Sc2Te2Se (#9) by OFR2 -> E_f -1.45 eV atom⁻¹
HfSH2 (#166) by PET-OMAD-S+D3(BJ) (machine-learned potential) -> E_f -0.96 eV atom⁻¹
strontium gold antimonide (Sr2AuSb) (#123) by PET-OMat-S (machine-learned potential) -> E_f -0.87 eV atom⁻¹
Zr-Pd-Bi compound Zr3Pd4Bi4 (#121) by GGA-PBEsol -> E_f -0.55 eV atom⁻¹
CdZn4Se2Te3 (R3m) by r2SCAN+D3(BJ) -> E_f -0.62 eV atom⁻¹
Sc3Br2ClI6 (Cm) by r²SCAN (remark: doubtful: it includes the strain energy of another functional's geometry) -> E_f -1.62 eV atom⁻¹
LaRh2SiAs (#107) by GGA-PBEsol -> E_f -1.05 eV atom⁻¹
Ni2AuAl (P4/mmm) by HSE -> E_f -0.37 eV atom⁻¹
Ta-V-Fe compound Ta2V3Fe (#166) by GGA-PBEsol -> E_f -0.22 eV atom⁻¹
Ag3NO3Se (R3c) by HSE -> E_f -0.03 eV atom⁻¹
YCoIn2 (Cmcm) by r²SCAN -> E_f -0.32 eV atom⁻¹
PoAl2S4 (#87) by optB88-vdW -> E_f -1.08 eV atom⁻¹
YGaF6 (R-3) by r²SCAN -> E_f -3.66 eV atom⁻¹
In2Ga2AlP5 (Imm2) by PET-OMAD-S (machine-learned potential) -> E_f -0.34 eV atom⁻¹
Sc8Si5C (#82) by LDA (remark: doubtful: it includes the strain energy of another functional's geometry) -> E_f -0.65 eV atom⁻¹
Zr4In2BN (#164) by r2SCAN+rVV10 -> E_f -0.92 eV atom⁻¹